DFT results

Q: What does RPBE on rescaled r²SCAN geometries give for an unsupported (111) film with a thickness of 1.53 nm, made of CoSi2 in No. 225 (15 atomic layers, both faces Si-terminated and cut 0.77 Å above the next Co layer, 300 K, current along [1-21]) (remark: not checked against measurements)?
A: The ballistic conductance per width is 15.3 G₀/nm, the ballistic conductance per cross-sectional area is 0.764 ×10¹⁵ S/m², the ratio to the bulk's ballistic conductance per area is 0.958 and the ratio to the bulk's conductivity (at the same constant relaxation time) is 0.802.

Task: estimate the HSE06 + Boltzmann transport with a constant relaxation time result for Sc3Ni4Si4 in Immm (r2SCAN structure, axes a < b < c) (remark: the same calculation in r2SCAN missed its lab check on Hall coefficients for a constant mean free path; a component's sign depends on the scattering that is assumed).
Answer: ordinary weak-field Hall coefficient at 295 K (negative if electron-like) (field along a) 7.04 ×10⁻¹⁰ m³/C, ordinary weak-field Hall coefficient at 295 K (negative if electron-like) (field along b) 2.96 ×10⁻¹⁰ m³/C, ordinary weak-field Hall coefficient at 295 K (negative if electron-like) (field along c) 3.63 ×10⁻¹⁰ m³/C and ordinary weak-field Hall coefficient at 295 K (negative if electron-like) (averaged over directions) 4.54 ×10⁻¹⁰ m³/C

Q: What does B2GP-PLYP-D3(BJ)//ωB97X-D3(BJ) give for the gas-phase dissociative electron attachment e⁻ + RhCp(PH3) → Rh(PH3) + Cp⁻ (remark: not checked against measurements; a ground state's spin is unsure)?
A: The thermochemical threshold energy at 0 K is 1.08 eV.

Task: estimate the RPBE//rev-vdW-DF2 result for SiI2 on Si-terminated TaSi2(10-12) (remark: the same calculation in rev-vdW-DF2 missed its lab check; some starts fell apart, so it may be short-lived).
Answer: adsorption energy (negative if bound) -1.35 eV and formation energy (against HI(g), SiH4(g) and H2(g)) -1.38 eV

Q: What does r²SCAN+rVV10 give for the band of the symmetric C-H stretch of CH3 bonded to Si (one mode per cell) at the reacting site before the step Cl* + SiMe3* → SiMe3Cl (earlier: SiMe3Cl dissociates at its bond to Cl) on Ru(0001) (clean) (1.0 nm² cell) (remark: not checked against measurements)?
A: The infrared intensity (per cell, field normal to the surface) is 6.1 km/mol.

Task: estimate the RPBE on r²SCAN geometries result for Ge interstitial in a-Ta4N5 (relaxed from the largest voids, mean over sites) (remark: the same calculation in r2SCAN missed its lab check; a learned potential made the glass; other atoms move most in some hops; the glass settled further at some sites; some hops end in hardly any well; single hops understate the barrier to diffusion).
Answer: barrier of the easiest single hop 2.06 eV and solution energy at the easiest hop's saddle (against bulk Ge) 3.27 eV

Task: estimate the hybrid DFT (HSE06) result for Fe_i in wurtzite GaN in No. 186 (charge +2, spin 2, about Cs symmetry, nucleus: Ga with 4 N at 1.93 to 1.98 Å, 4.06 Å from the atom with the most spin, mean of 2 alike).
Answer: quadrupole coupling eQVzz/h of ⁶⁹Ga 17.3 MHz, field-gradient asymmetry η 0.16, net spin on the atom (in its Voronoi cell) 0.012 electrons, net s spin on the atom (in its PAW sphere) 0.004 electrons, net p spin on the atom (in its PAW sphere) 0.008 electrons and net d spin on the atom (in its PAW sphere) 0.001 electrons

Q: What does ωB97X-D3(BJ) give for gaseous SnCl3(OSiMe3)⁺ (doublet, cation of: trichloro(trimethylsiloxo)tin)?
A: The shortest Sn-Cl distance (center to ligand) is 2.245 Å, the longest Sn-Cl distance (center to ligand) is 2.274 Å, the Sn-O distance is 1.972 Å, the smallest Cl-Sn-Cl angle is 112 degrees, the largest Cl-Sn-Cl angle is 116 degrees and the smallest Cl-Sn-O angle is 103 degrees.

Q: What does scalar-relativistic MP2 give for a neutral Li atom interacting with a neutral I atom in vacuum (lowest electronic state found, relative to the separate atoms) (remark: not checked against measurements; less sure, as one determinant describes the pair poorly)?
A: The interaction energy (0.125 Å apart) is 7309.7 eV.

Q: What does PBEsol on r²SCAN+rVV10 geometries give for an unsupported 8-cation-layer ZrO2 (112) slab cleaved from the tetragonal P42/nmc phase (indexed on a 3.6 × 3.6 × 5.2 Å cell, with 1 HF taken up on each face per 37 Å² cell) (remark: not checked against measurements; it may have no barrier to the lower form; only metastable)?
A: The surface energy (mean of both faces, relative to the crystal and free HF at 0 K) is 0.43 J/m², the energy relative to the bulk monoclinic (P21/c) phase and free HF at 0 K is 203.6 meV per cation and the energy change from the bare film (per HF taken up, negative if favorable) is -2.671 eV.

Q: What does PBE0-D3(BJ)/SMD//B3LYP-D4 give for aqueous-phase scission of the indium–nitrogen bond in In(OH)2(H2O)-NHIn(OH)2(H2O) (a molecular model for InN) by HCl (3 further explicit waters, etchant at 1 mol/L, its parts already together, a path on which the metal first binds the new group) (remark: this method missed its lab check; the change with temperature is unreliable; the metal has fewer neighbors than in many solids, so may react far more easily than its film; the metal may hold too few waters; ωB97M-V's barriers on metals are below measured ones; forms with a further bridge, which can be much lower, were left out)?
A: The log10 of the Eyring rate per bond in s⁻¹ (80 °C, 1 mol/L of preassociated etchant) is 4.8.

Q: What does HISS give for substitutional N on the O site in amorphous Ga-Zn-O (Ga:Zn = 1:1) (at an O site originally bonded to Ga at 1.80 Å, Zn at 1.85 Å, Zn at 1.96 Å) (remark: a learned potential made the glass; not checked against measurements, and a related check on crystals missed; one site in one model)?
A: The transition level below conduction band (+1/-1) is 1.67 eV and the transition level above valence band (+1/-1) is 2.32 eV.

Task: estimate the hybrid DFT (HSE06) result for Al_Sn in tetragonal rutile SnO2 (charge 0, spin 1/2, about C2v symmetry, nucleus: Sn with 6 O at 2.07 to 2.10 Å, 3.67 Å from the atom with the most spin, mean of 2 alike) (remark: the isotropic part lacks core polarization).
Answer: principal ¹¹⁹Sn hyperfine value (smallest in size) 21.6 MHz, principal ¹¹⁹Sn hyperfine value (middle in size) 22.7 MHz and principal ¹¹⁹Sn hyperfine value (largest in size) 23.0 MHz

Q: What does DFT (LDA) give for perovskite BaTiO3 with 1 Ga for Ti and 1 Nb for Ti in 8 formula units (lowest arrangement found, stress-free, space group Cm, pseudocubic axes a ≤ b ≤ c, single domain at 0 K and fixed strain) (remark: the same calculation in r2SCAN+rVV10 missed its lab check; the cell is polar, so this may be a frozen ferroelectric's response)?
A: The lowest principal static permittivity is 56.2, the middle principal static permittivity is 100 and the highest principal static permittivity is 109.

Q: What does r²SCAN with HSE06 band edges + a polaron self-interaction correction give for P_Si in zircon-type ZrSiO4 (in the growth that favours it most, with chemical potentials relative to the elements of 0 eV for P and -2.24 eV for Si) (remark: not checked against measurements)?
A: The formation energy with Fermi level at valence band top (charge 0) is 1.51 eV.

Q: What does hybrid DFT (HSE06) give for O_N in sinoite (Si2N2O) (charge 0, spin 1/2, about C1 symmetry, nucleus: O with 2 Si at 1.62 to 1.63 Å, 1.62 Å from the atom with the most spin) (remark: this charge is never the stable one)?
A: The isotropic ¹⁷O hyperfine coupling a is -37.1 MHz, the axial ¹⁷O hyperfine coupling b (A∥ = a + 2b) is -14.5 MHz, the quadrupole coupling eQVzz/h of ¹⁷O is -4.43 MHz, the field-gradient asymmetry η is 0.57, the net spin on the atom (in its Voronoi cell) is 0.087 electrons and the net s spin on the atom (in its PAW sphere) is 0.004 electrons.

Task: estimate the r²SCAN+rVV10 result for Al_6 supported on CH3-passivated Si(111), every top-layer Si atom capped by a single CH3 (lowest form found, unreacted with the surface) (remark: this method missed its lab check).
Answer: binding energy per atom against isolated adatoms (positive if bound) 1.93 eV, energy per atom relative to the bulk metal 1.58 eV, binding energy per atom against free atoms (positive if bound) 2.16 eV, energy to split into adsorbed clusters of 4 and 2 atoms 4.04 eV and energy to split into adsorbed clusters of 3 and 3 atoms 4.02 eV

Task: estimate the binary-encounter-Bethe (BEB) theory on Hartree-Fock orbitals with an ωB97M-V threshold result for gaseous O2CH (name: the neutral radical of the formato ligand) (remark: not checked against measurements; its ionization threshold is unsure).
Answer: electron-impact ionization rate coefficient (Maxwellian electrons, kT = 2 eV) 3e-17 m³/s, electron-impact ionization rate coefficient (Maxwellian electrons, kT = 3 eV) 3.4e-16 m³/s, electron-impact ionization rate coefficient (Maxwellian electrons, kT = 5 eV) 3e-15 m³/s and electron-impact ionization rate coefficient (Maxwellian electrons, kT = 10 eV) 2e-14 m³/s

Task: estimate the ωB97M-V/C-PCM//B3LYP-D4 result for the aqueous cleavage of the Si-O bond of Si(OH)2-O in the ring Si(OH)2O(SiH2O) (a cluster model of strained SiO2) by H3PO4 (3 further explicit waters, etchant at 1 mol/L, associative path) (remark: this method missed its lab check; in ωB97M-V/SMD it lies below a neighboring minimum, so is no barrier from that side; a structure keeps a stray imaginary mode).
Answer: Gibbs energy of the second transition state relative to the separated reactants (H transfer, 25 °C) 4.4 kJ/mol

Q: What does rev-vdW-DF2//r²SCAN+rVV10 give for the reaction HfCl4 → HfCl3* + Cl* on hydroxylated hexagonal La2O3(0001) slab with a surface OH concentration of 10.0 nm⁻² (1.20 nm² cell) (remark: r2SCAN+rVV10 missed its lab check on barriers; includes a rearrangement of the surface; other bonds change too; the slab has a lower form; the surface has many forms, and lower ones may exist)?
A: The activation barrier (from the adsorbed state) is 0.71 eV.

Task: estimate the PBEsol on r²SCAN geometries result for Ru interstitial in a-TiO2 (charge 0, mean over cells' lowest sites) (remark: not checked against measurements; a learned potential made the glass).
Answer: solution energy (against bulk Ru) 2.06 eV and solution energy (against a free Ru atom) -5.71 eV

Q: What does ωB97X-D3(BJ) give for gaseous C2N2 (name: cyanogen)?
A: The C-N bond length is 1.149 Å and the C-C distance is 1.392 Å.

Q: What does DFT (r2SCAN) give for migration of the H interstitial in ZnTe in No. 216 (path: the lowest for long-range travel, charge -1) (remark: a rival form or path lies close; not checked against measurements)?
A: The migration barrier at a hydrostatic volume change of -1.5% is 0.963 eV, the migration barrier at a hydrostatic volume change of +1.5% is 0.992 eV, the migration barrier at -2% biaxial strain in the (001) plane in the most favourable orientation is 0.859 eV, the migration barrier at +2% biaxial strain in the (001) plane in the most favourable orientation is 0.795 eV, the migration barrier at -1% strain under uniaxial stress along [110] in the most favourable orientation is 0.960 eV and the migration barrier at +1% strain under uniaxial stress along [110] in the most favourable orientation is 0.859 eV.

Task: estimate the RPBE on rescaled r²SCAN geometries result for F trapped at a vacancy of Ta in Ta2N in P-31m (F next to 3 Ta and 3 N) (remark: not checked against measurements).
Answer: binding energy of interstitial F to the vacancy (positive if they attract, without zero-point energy) 2.56 eV and binding energy of interstitial F to the vacancy (positive if they attract, with zero-point energy from r2SCAN) 2.59 eV